Within PBEsol, Co (Fm-3m) (in tension along [110], other stresses relaxed) (remark: past the first instability in PBEsol) is found to have a d_min(Co–Co) at peak stress (neighbor pairs of the unstrained lattice) of 2.44 Å and a maximum Co-Co distance at maximum stress among pairs that are neighbors at zero strain of 2.66 Å.